A neutral Ge-on-Rh antisite in B20 RhGe [P213] (32-atom cell, Rh-rich) was studied in DFT-PBE (remark: doubtful: it includes the strain energy of another functional's geometry), where its formation energy equals 3.82 eV. Within HSE06@PBE, a sheet of In2SeS [P-3m1] (1 layer) (remark: doubtful) is found to have an ionization potential of 6.78 eV.